Computed values

A Ga atom (bonded to 5 O; 3.97 Å from the defect) at an O vacancy (charge 0; the missing O was bonded to 1 In, 1 Ga and 2 Zn; nearest metals Zn at 1.7 Å, Zn at 1.7 Å, Ga at 1.7 Å, In at 2.4 Å and In at 3.4 Å) in a-InGaZnO₄ model prepared by cooling at 270 K/ps was studied in DFT (r2SCAN) (remark: such values missed their lab check; a learned potential made the glass; includes a lasting rearrangement of the glass), where its quadrupole coupling C_Q of ⁷¹Ga equals -10.9 MHz and its field-gradient asymmetry η equals 0.32.

A K dopant on a Zr site (K(Zr)) in monoclinic ZrO₂ (P2₁/c) was studied in hybrid DFT (HSE06), where its distance from the K atom to its nearest neighbour, O (charge +1) equals 2.34 Å, its displacement of the K atom from the lattice site (charge +1) equals 0.91 Å, its distance from the K atom to its nearest neighbour, O (charge 0) equals 2.31 Å, its displacement of the K atom from the lattice site (charge 0) equals 0.23 Å, its distance from the K atom to its nearest neighbour, O (charge -1) equals 2.33 Å and its displacement of the K atom from the lattice site (charge -1) equals 0.20 Å.

A Ga atom (bonded to 4 O; 2.68 Å from the defect) at an O vacancy (charge +2; the missing O was bonded to 1 In, 1 Ga and 1 Zn; nearest metals Ga at 2.3 Å, Zn at 2.4 Å, In at 2.5 Å, Ga at 2.7 Å and Zn at 3.2 Å) in amorphous indium gallium zinc oxide with an atomic ratio of In:Ga:Zn = 1:3:6 was studied in DFT (r2SCAN) (remark: not checked against measurements; a learned potential made the glass; without the cell's charged background, about 0.2 eV higher per unit of positive charge; with the core hole its sign may differ), where its initial-state Ga 1s binding-energy shift (relative to its element's mean in the defect-free film) equals -0.01 eV and its initial-state Ga 1s binding-energy shift (relative to the same atom without the defect) equals 0.48 eV.

Within rev-vdW-DF2//PBE0-D3(BJ), the gas-phase reaction AlH2Cp → AlH2 + Cp (remark: not checked against measurements) is found to have a reaction enthalpy at 298 K of 316.7 kJ/mol.

Within r2SCAN+rVV10, a substrate-free Hf₀.₅Zr₀.₅O₂ film 7 cation layers thick, cut parallel to the (001) plane of the monoclinic P21/c crystal (alternating Hf/Zr atomic layers, clean surfaces) (remark: not checked against measurements) is found to have a mean cation Bader charge in cation layer 1 (counted from the face with the higher vacuum level) of 2.60 e, a mean cation Bader charge in cation layer 2 (counted from the face with the higher vacuum level) of 2.66 e, a mean cation Bader charge in cation layer 3 (counted from the face with the higher vacuum level) of 2.66 e, a mean cation Bader charge in cation layer 4 (counted from the face with the higher vacuum level) of 2.66 e, a mean cation Bader charge in cation layer 5 (counted from the face with the higher vacuum level) of 2.66 e and a mean cation Bader charge in cation layer 6 (counted from the face with the higher vacuum level) of 2.66 e.

A surface Al atom (bonded to 5 O, and to O of the adsorbate; 2.0 Å below the adsorbate-free surface's top heavy atom) beside intact adsorbed MeCHO on amorphous Al2O3 with 7.2 OH per nm² (coverage 0.90 per nm²) was studied in HSE06 ΔSCF on r2SCAN+rVV10 geometries (remark: one small patch, and a learned potential made the glass; the surface is metastable, as it has a lower form; its calibration, in a metal, may not carry over; at best metastable, as a reacted form is lower), where its core-level Al 2p3/2 binding energy (from the vacuum level of the adsorbate-free surface, calibrated to one measured line) equals 79.85 eV.

Within optB88-vdW//rev-vdW-DF2, the reaction Al(N(CH3)2)(CH3)* → Al(CH3)* + N(CH3)2* on Al-terminated Al3Ti(110) (remark: the same calculation in rev-vdW-DF2 missed its lab check) is found to have an activation barrier from the adsorbed reactant of 0.79 eV.

Within r2SCAN + harmonic transition-state theory, oxygen vacancy near the a-HfO₂/a-InGaZn₄O₇ interface (0.6 Å into the amorphous InGaZn4O7 from interface 1, total charge 0, reaction: the O vacancy + H2 → 2 H on its cations) (remark: one path at one site in one model; the H2 is bound to the site; the products have a lower arrangement; only H's modes are counted, with one too many at the saddle; no tunnelling; not checked against measurements) is found to have a kinetic isotope effect on the reverse rate, hydrogen over deuterium (at 125 °C) of 1.2 and a kinetic isotope effect on the reverse rate, hydrogen over deuterium (at 400 °C) of 1.1.

Within rev-vdW-DF2//r2SCAN+rVV10, the reaction N-H* + Hf(NEtMe)4 → N-Hf(NEtMe)3* + HNEtMe (Hf(NEtMe)4 = tetrakis(ethylmethylamido)hafnium) at a full inhibitor layer of acetic acid (bound by AcOH + NH2* → C2H3O2* + NH3; 4.3 per nm²) on amorphous Si3N4 with 4.3 NH2 and 4.3 NH per nm² (1.16 nm² cell) (remark: not checked against measurements; crowded by its periodic images; its edge-sharing tetrahedra may be unusually reactive; one patch of a glass that a learned potential made; the slab has a lower form) is found to have an activation barrier (from the adsorbed state) of 1.99 eV.

The reaction GeH4(g) + Cl* → GeH3* + HCl(g) (exchange with a surface group; the two bonds swap partners) at a surface Si atom on Cl-terminated Si(001)-(2×1) (A = 2.36 nm² per surface cell) was studied in HSE06-D3(BJ)//r2SCAN+rVV10 (remark: not checked against measurements; includes a rearrangement after desorption), where its desorption energy of the gaseous product equals -0.13 eV.

Randomly placed interstitial N atoms in Ta (Im-3m) (3.0 per 100 lattice sites, atoms at rest, averaged over directions) was studied in PBEsol + Kubo-Greenwood (remark: not checked against measurements), where its residual resistivity equals 13.8 μΩ cm and its residual resistivity per defect concentration equals 4.6 μΩ cm per % of sites.

Within DFT (PBEsol), wurtzite AlN with Y on 41.7% of the cation sites (stress-free, one quasi-random Al28Y20N48 cell, single domain) (remark: the same calculation in r2SCAN+rVV10 missed its lab check) is found to have a piezoelectric constant d33 of 31.1 pm/V, a piezoelectric constant d31 of -13.1 pm/V, a piezoelectric constant d15 of -5.9 pm/V and a piezoelectric constant d33,f of a clamped film (along c) of 13.52 pm/V.